Calculated properties

At the r2SCAN level, RhLaSe3 (#62) shows a VB1–VB2 splitting of 0.16 eV. At the HSE06 level, In3Ru (#136) shows a calculated smallest direct band-gap energy E_g,dir of 1.08 eV and a calculated band gap with SOC of 0.56 eV. At the r2SCAN level, Bi3YBa4O12 (#229) shows a heat of formation of -2.3 eV atom⁻¹. At the r2SCAN level, AlCuMn4C2 (#187) shows a net spin moment of 0.0 μB per atom. At the r2SCAN level, Tl13Na3K8 (#166) shows a heat of formation of -0.2 eV atom⁻¹. At the r2SCAN level, Pt7ScY2P3 (#119) shows a heat of formation of -1.2 eV atom⁻¹. At the r2SCAN level, Co2TaYSb2 (#31) shows an average Bader charge of Y of 1.57 e, an average Bader charge of Ta of 1.25 e, an average Bader charge of Co of -0.84 e and an average Bader charge of Sb of -0.57 e. According to r2SCAN, Ca2Ag4Ga5 (Immm) has a heat of formation of -0.2 eV atom⁻¹. At the r2SCAN level, AlZnAuSc (#216) shows a shear modulus G of 37.3 GPa, a Young's modulus of 101 GPa, a Poisson ratio of 0.35, a crystal density of 8.24 g/cm3, a bulk modulus of 114 GPa and an A_U of 2.0. According to r2SCAN, Sc2Pt2In (Immm) has an electron occupation of the 3d subshell per scandium atom of 1.8, a centre of gravity of the occupied Sc 3d states with respect to the Fermi energy of -2.49 eV, an electron occupation of the 5d subshell per platinum atom of 9.0, a centre of gravity of the occupied Pt 5d states with respect to the Fermi energy of -3.93 eV, an electron occupation of the 5s subshell per indium atom of 1.2 and a centre of gravity of the occupied In 5s states with respect to the Fermi energy of -6.52 eV. According to r2SCAN, GaAuPd2 (#69) has an interband part of Im ε(ω) at a photon energy of 0.5 eV of 54, an interband part of Im ε(ω) at a photon energy of 0.75 eV of 56, an interband part of Im ε(ω) at a photon energy of 1 eV of 57, an interband part of Im ε(ω) at a photon energy of 1.25 eV of 52, an interband part of Im ε(ω) at a photon energy of 1.5 eV of 35 and an interband part of Im ε(ω) at a photon energy of 2 eV of 25. According to r2SCAN, Zn4Au2Y (#65) has a heat of formation of -0.4 eV atom⁻¹.